Calculated properties

r2SCAN gives an O atom (bonded to 3 In; 3.36 Å from the defect) at an O vacancy holding one H (charge +1; as H on metal; the missing O was bonded to 3 In; nearest metals In at 2.2 Å, In at 2.2 Å, In at 2.3 Å, In at 3.8 Å and In at 3.8 Å) in amorphous In2O3 (remark: not checked against measurements; a learned potential made the glass; without the cell's charged background, about 0.2 eV higher per unit of positive charge; with the core hole its sign may differ) an initial-state ΔBE(O 1s) vs. the O mean in the defect-free film of -0.22 eV and an initial-state oxygen 1s core-electron binding energy minus that of the same atom without the defect of 0.06 eV.
r2SCAN on r2SCAN+rVV10 geometries predicts that reacted atomic O (turned into HO2 (with OH from the slab, on Mg)) on hydroxylated (111)-oriented MgO slab with 13.1 bridged OH groups per nm² (areal coverage of 1.09 per square nanometer) (remark: other products may be lower) has a ΔE_vac relative to the adsorbate-free surface of 0.67 eV.
RPBE ΔSCF on r2SCAN+rVV10 geometries gives a Cl atom (bonded to 3 Ir of the surface) of reacted SiHCl3 (split into Cl2Si (on Ir), H (on Ir) and Cl (on Ir)) on uncovered (111) face of iridium (areal coverage of 0.98 per square nanometer) (remark: not checked against measurements; other products may be lower) a Cl 2p3/2 binding energy plus the adsorbate-free surface's work function minus the 2p3/2 binding energy of Cl bonded to Si in gaseous SiHCl3 of -2.30 eV.
transition-state theory on HSE06-D3(BJ)//r2SCAN+rVV10 with a CCSD(T) cluster correction predicts that the reaction H(g) + Cl* → HCl(g) (abstraction by a radical) at a surface Si atom on Cl-covered Si(001)-2×1, strained by −3.0% in its plane (2.22 nm² cell) (remark: r2SCAN+rVV10 missed its lab check on barriers) has a common logarithm of the barrier-crossing frequency per free site, in s⁻¹, from the gas at 1 Torr and 400 °C of 2.1, a common logarithm of the barrier-crossing frequency per free site, in s⁻¹, from the gas at 1 Torr and 600 °C of 3.0, a common logarithm of the barrier-crossing frequency per free site, in s⁻¹, from the gas at 1 Torr and 800 °C of 3.6 and a common logarithm of the barrier-crossing frequency per free site, in s⁻¹, from the gas at 1 Torr and 1000 °C of 4.0.
LC-ωPBE-D3(BJ)/SMD//B3LYP-D4 predicts that aqueous Ga-As scission with H3PO4 as the etching species (Ga(OH)2(H2O)-AsH2 cluster for GaAs) (3 extra explicit H2O, [etchant] = 1 M, incoming ligand coordinates to the metal first) (remark: this method missed its lab check; the metal has fewer neighbors than in many solids, so may react far more easily than its film; the metal may hold too few waters; ωB97M-V's barriers on metals are below measured ones) has a ΔG‡ at 25 °C (maximum rise in G from the reactants or any prior minimum) of 57.6 kJ/mol and a log10 of the Eyring rate constant per bond (s⁻¹) at 25 °C and 1 M etchant of 2.7.
r2SCAN+rVV10 predicts that polar orthorhombic (Pca21) HfO2 with La on 3.12% of the cation sites and Ta on 3.12% of the cation sites (stress-free, one quasi-random Hf30LaTaO64 cell, lowest unconstrained path found for polarization reversal in 32 formula units) (remark: not checked against measurements) has a polarization reversal barrier of 59.0 meV per formula unit.
one-shot HSE06 on r2SCAN+rVV10 orbitals and geometries gives an isolated slab of 6 cation layers cleaved from bulk brookite TiO2 parallel to (010) (9.2 x 5.4 x 5.1 Å reference cell for hkl, uncovered surfaces) (remark: this method missed its lab check; the k-mesh can miss a band edge) an E_vac − E_VBM(bulk) averaged over both surfaces of 8.12 eV.
HSE06 on r2SCAN geometries predicts that an O atom (bonded to 2 In and 2 Ga; 3.40 Å from the defect) at interstitial H (charge +1; as a hydroxyl; nearest metals Zn at 2.3 Å, Zn at 2.5 Å, In at 2.7 Å, Ga at 2.9 Å and Ga at 3.0 Å) in a-In–Ga–Zn–O with cation ratio In:Ga:Zn = 2:2:1 (remark: such values missed their lab check; a learned potential made the glass; includes a lasting rearrangement of the glass) has a nuclear quadrupole coupling constant C_Q of ¹⁷O of -2.25 MHz.
LAK on r2SCAN geometries predicts that an O atom (bonded to 3 In and 1 Ga; 3.15 Å from the defect) at an O vacancy (charge +2; the missing O was bonded to 1 In and 2 Ga; nearest metals Ga at 2.3 Å, Ga at 2.4 Å, In at 2.4 Å, Ga at 3.1 Å and Ga at 3.1 Å) in amorphous In-Ga-O with In:Ga = 2:1 (remark: such values missed their lab check; a learned potential made the glass; the structure isn't a minimum in HSE06; includes a lasting rearrangement of the glass) has a nuclear quadrupole coupling constant C_Q of ¹⁷O of 2.12 MHz.
r2SCAN molecular dynamics predicts that one impact of a neutral 15 eV Ar atom on two-dimensional MoS2 monolayer (incident along the normal, on a line that passes 1.44 Å from S at the top and 1.89 Å from S at the top, slab at 0 K) (remark: one trajectory, not a mean) has an E_kin of the remaining atoms at the final time step (187 fs) of 4.57 eV, a potential energy change at the end of the simulation (187 fs) of 4.52 eV and an E_diss (damping into the surrounding solid, end of the 187 fs run) of 0.23 eV.
PBEsol ΔSCF on r2SCAN+rVV10 geometries predicts that a surface Ru atom (bonded to H, O and 9 Ru; 1.2 Å below the adsorbate-free surface's top heavy atom; one of 2 alike) beside reacted SiH2I2 (split into HISi (on O and Ru), H (on Ru) and I (on Ru)) on (0001) face of ruthenium with 25% of its hcp hollows filled by oxygen in a 2×2 superstructure (areal coverage of 0.99 per square nanometer) (remark: its lab check passed, but had no case like this; other products may be lower) has a Ru 3d5/2 core-level binding energy relative to EF (calibrated against one experimental peak) of 280.01 eV and a Ru 3d5/2 core-level shift with respect to the substrate line of 0.02 eV.
r2SCAN gives cubic SiC (3C, F-43m) doped with 7.6×10²⁰ cm⁻³ B (1.56% of the C sites) (periodic dopants in the neutral charge state, lattice vectors of the r2SCAN-relaxed undoped host, spin-orbit effects omitted) (remark: not checked against measurements; its carriers are neither clearly free nor bound; the valence band edge is ill-defined) a theoretical center of gravity of the majority-spin in-gap impurity band relative to the valence-band maximum of 0.11 eV, a theoretical bottom of the majority-spin impurity band in the band gap, measured from the valence band maximum of 0.04 eV, a theoretical energy from the top of the valence band to the top of the majority-spin impurity band within the bandgap of 0.19 eV, an occupation of the spin-up (majority) impurity band in the bandgap of 95 %, an in-gap IB weight on B (majority spin, ↑) of 13 % and a proportion of the impurity-induced majority-spin gap states on the boron atom's nearest neighbours of 13 %.
r2SCAN gives a Zn atom (bonded to 3 O; 2.84 Å from the defect) at interstitial H (charge +1; as a hydroxyl; nearest metals In at 2.6 Å, In at 2.7 Å, In at 2.7 Å, Zn at 2.8 Å and Ga at 3.2 Å) in a-In–Ga–Zn–O with cation ratio In:Ga:Zn = 2:1:1 (remark: such values missed their lab check; a learned potential made the glass) an electric quadrupole interaction constant C_Q(⁶⁷Zn) of 60.3 MHz and a ηQ of 0.40.
DD-PBE0 on HSE06 geometries gives the complex formed by an oxygen vacancy and an oxygen vacancy (VO–VO) in sinoite (Si2N2O) (charge +1, spin 1/2, about Cs symmetry, nucleus: Si with 3 N at 1.69 to 1.70 Å, with the most spin, mean of 2 alike) (remark: this charge is never the stable one; the isotropic part lacks core polarization) a ²⁹Si Fermi contact term of -149 MHz and an anisotropic HF interaction constant b for ²⁹Si (defined by A∥ = a + 2b) of -22.1 MHz.
HSE06 on r2SCAN+rVV10 geometries predicts that a Pca2_1 Hf0.5Zr0.5O2 (100) slab in vacuum (6 cation layers) (polar along c, Hf and Zr ordered in alternate layers, after adsorption of 2 HCl on each face of the 26 Å² cell) (remark: not checked against measurements; sensitive to the arrangement of H) has a vacuum level offset ΔE_vac (positive polar face minus negative polar face) of -0.25 eV and an ionisation energy minus that of the adsorbate-free film (taken from the bulk valence band edge, mean of both sides) of 0.94 eV.
B2GP-PLYP-D3(BJ)//ωB97X-D3(BJ) gives the gas-phase dissociation Ni(MeCp) → Ni + MeCp (remark: not checked against measurements) a ΔE_diss(0 K) of 2.75 eV.
HSE06 on r2SCAN geometries gives the O atom (of those within 4 Å) whose 1s level changes most at an O vacancy holding one H (charge -1; with two electrons trapped on metals) in InGaZnO4 quenched into the amorphous state at 3 K ps⁻¹ (remark: such values missed their lab check; a learned potential made the glass; some sites may ionize in a larger cell; some sites include a lasting rearrangement of the glass; most sites are probably less stable than at charge +1) an absolute value of C_Q(¹⁷O), averaged over 19 sites of 4.46 MHz, a minimum magnitude of the ¹⁷O quadrupolar coupling constant C_Q over 19 sites of 2.16 MHz, a greatest magnitude of C_Q = e²qQ/h for ¹⁷O among 19 sites of 6.47 MHz and a 1σ dispersion in the magnitude of C_Q (e²qQ/h) for ¹⁷O over 19 sites of 1.34 MHz.
r2SCAN+rVV10 predicts that one Sc atom on free-standing graphene with a single C vacancy (where it lands) (remark: the spin state depends on the k-mesh) has a Hirshfeld magnetic moment of Sc of 0.00 μ_B and a M_tot of 0 μ_B.
HSE06 predicts that a Si dangling bond (backed by two Si and one Ge, a centre of the Pb family) near the interface of SiO2 on Si0.75Ge0.25(001) coherently strained to Si (0.9 Å into the Si0.75Ge0.25 from interface 1, total charge +1, reaction: Si-H + H in a bond of the channel → bare Si + H2) (remark: one path at one site in one model; the reactants have a lower arrangement; this method missed its lab check) has an ETS − EIS of 0.90 eV and a ΔE_rxn of 0.29 eV.
r2SCAN+rVV10 predicts that one Cr atom on a free-standing pristine SnS2 monolayer with the octahedral 1T structure (remark: not checked against measurements; assumes that the spin changes freely) has an energy barrier for passing through the monolayer from the landing site of 2.77 eV.
CCSD(T)//ωB97X-D3(BJ) gives the gas-phase ion-pair dissociation e⁻ + FSO3H → SO2(OH)⁺ + F⁻ + e⁻ (parent molecule: fluorosulfonic acid) (remark: not checked against measurements) an Eth (thermochemical, 0 K) of 10.74 eV.
LDA gives boron-doped wurtzite GaN (8.33% of cation sites) ((0001) film with εxx = εyy = +2% in the film plane, one Ga44B4N48 SQS supercell, all dipoles reversed together via the layered hexagonal structure) (remark: not checked against measurements) a polarization reversal barrier of 425.5 meV per formula unit and a reaction energy of polarization switching, E_final − E_initial, without dopant rearrangement of 0.0 meV per formula unit.
optB88-vdW//rev-vdW-DF2 predicts that the NH2* + O* → NH* + OH* step on the (111) surface of Mo (remark: not checked against measurements) has a ΔE of reaction with adsorbates at infinite separation of 0.38 eV.
r2SCAN + Boltzmann transport with a constant relaxation time gives Li2Rh3B2 (Pbam) (r2SCAN structure, axes c < a < b) (remark: this method missed its lab check on Hall coefficients for a constant mean free path; the mean Hall coefficient's sign depends on the scattering that is assumed) a weak-field ordinary Hall coefficient at 295 K with the magnetic field along the a axis of 5.81 ×10⁻¹⁰ m³/C, a normal Hall coefficient at 295 K (low field along b, negative for n-type conduction) of 3.83 ×10⁻¹⁰ m³/C, a weak-field ordinary Hall constant at 295 K for a c-axis field (positive if hole-like) of -10.2 ×10⁻¹⁰ m³/C and an ordinary Hall effect (OHE) coefficient averaged over orientations at 295 K (weak field, negative for electrons) of -0.191 ×10⁻¹⁰ m³/C.